According to r²SCAN, Ge₂Sb₂TaTi [P4mm] has an imaginary part of the dielectric constant due to interband transitions at 3 eV of 25 and an imaginary part of the dielectric constant due to interband transitions at 5 eV of 16.
At the r²SCAN level, C₂SbSnTi₄ [P6̄m2] shows an imaginary part of the dielectric constant due to interband transitions at 0.5 eV of 52, an imaginary part of the dielectric constant due to interband transitions at 0.75 eV of 49, an imaginary part of the dielectric constant due to interband transitions at 1 eV of 34, an imaginary part of the dielectric constant due to interband transitions at 1.25 eV of 25, an imaginary part of the dielectric constant due to interband transitions at 1.5 eV of 20 and an imaginary part of the dielectric constant due to interband transitions at 2 eV of 15.